DFT results

- K2PdNiH6 (P-3m1): GAM calculated electronic band gap 0.00 eV